First-principles data

r2SCAN+D3(BJ) run on Y2ScInN4(110) (Pmm2, No. 25), 8.4 Å thick finished: γ_surf = 2.52 J/m^2
TM run on La2In (Pnma), (001) surface, 9.8 Å film finished: near-Fermi-level density of states (DOS, window half-width ≈ 0.2 eV) = 1.276 states/eV per atom
PBEsol run on MgPdGa (P-62m) finished: elastic stiffness constant C33 = 119.6 GPa, elastic stiffness constant C44 = 48.58 GPa, isotropic Poisson ratio (VRH) = 0.303, longitudinal sound velocity vl (polycrystalline) = 4.825 km/s, vt (polycrystal) = 2.563 km/s, Debye temperature (elastic) = 338.5 K
r²SCAN run on Sn2Si5Ge7 (P1, No. 1) finished: unit-cell edge length a = 4.032 Å, lattice parameter b = 9.033 Å, c-axis lattice parameter = 9.872 Å
HSE12s run on Hf5TaRu6 (Immm, No. 71), neutral antisite Ru on the Hf sublattice (Ru_{Hf}) (site 2 of 3), supercell of 24 atoms finished: near-Fermi-level density of states (DOS, window half-width ≈ 0.4 eV) = 0.343 states/eV per atom
HSE06 run on NbInS2, (11-20) surface slab, around 8 angstroms thick, outermost niobium swapped out for tantalum finished: calculated band gap = 0.00 eV
HLE17 run on YB4 (P4/mbm, No. 127), Ta substituting for Y (Ta_{Y}), 1 out of 8 finished: near-Fermi-level density of states (DOS, window half-width ≈ 0.4 eV) = 0.141 states/eV per atom
HSE06 run on KScRu2O6(100) (Imm2, No. 44), 5.6 Å thick finished: electron affinity (EA) = 3.15 eV
r²SCAN run on Sc2CoAl8 (P4/mmm), Ti substituting for Sc, 1 in 8 finished: unit-cell edge length a = 4.082 Å, c-axis lattice parameter = 10.70 Å, avg. dopant–NN distance (12 neighbors) = 2.849 Å, volume change per atom = -0.916 %
HISS run on CaLaCuGa, (110) surface slab, around 10 angstroms thick, outermost calcium swapped out for magnesium finished: workfunction = 3.28 eV
PBEsol run on FeCo3Ga2(110) (P4/mmm, No. 123), 8.0 Å thick finished: calculated band gap = 0.00 eV
r²SCAN run on Zr2FeNi9 (P4/mmm, No. 123), neutral Ni vacancy (V_{Ni}) (site 1 of 4), 48-atom cell, μi = μi(pure element) finished: formation enthalpy = 1.94 eV
HISS run on CaY2Ru (P4/mmm), (110) surface, 4.8 Å film finished: calculated band gap = 0.00 eV
PBEsol run on NiCo3Al2 (P4/mmm, No. 123) finished: unit-cell edge length a = 2.828 Å, c-axis lattice parameter = 8.277 Å, crystal density = 7.260 g/cm3, average nearest-neighbor distance ⟨dNN⟩ = 2.420 Å, average distance between Ni and its 8 nearest neighbours = 2.393 Å
PET-OMat-S (machine-learned potential) run on LaCrF6 (Fm-3m, No. 225) finished: K0 = 76 GPa
r2SCAN+rVV10 run on MnFe2Ge3 (Cmmm, No. 65) finished: near-Fermi-level density of states (DOS, window half-width ≈ 0.4 eV) = 0.527 states/eV per atom, spin polarization around the Fermi energy = 13.74 %, maximum site-projected spin moment = 2.747 μ_B
LDA (VWN) run on BaFe2Si2 (I4/mmm), (101) surface, 11.4 Å film (remark: doubtful: it includes the strain energy of another functional's geometry) finished: γ_surf = 1.93 J/m^2
PBEsol run on BaNpP2O8 (C2/c, No. 15), neutral O vacancy (V_{O}) (site 4 of 4), supercell of 48 atoms finished: average outward displacement of the defect's nearest neighbors = -0.133 Å, maximum host-atom displacement = 0.151 Å
PBEsol+SOC run on Pu(100) (Fddd, No. 70), 9.6 Å thick finished: γ_surf = 2.41 J/m^2
LDA run on Cr4Al(110) (I4/m, No. 87), 18.1 Å thick finished: near-Fermi-level density of states (DOS, window half-width ≈ 0.2 eV) = 0.667 states/eV per atom
r²SCAN run on Mg3TiNi4 (P4/mmm), (110) surface, 10.5 Å film finished: workfunction = 4.05 eV
PBEsol run on Ti5AlPb2(100) (I4/mcm, No. 140), 10.6 Å thick finished: workfunction = 4.33 eV
BLYP run on ZrTiAs2(11-20) (R3m, No. 160), 3.7 Å thick finished: near-Fermi-level density of states (DOS, window half-width ≈ 0.2 eV) = 0.808 states/eV per atom
r²SCAN run on Ni8N(111) (Fm-3m, No. 225), 16.4 Å thick finished: magnetic moment per atom = 0.48 μB per atom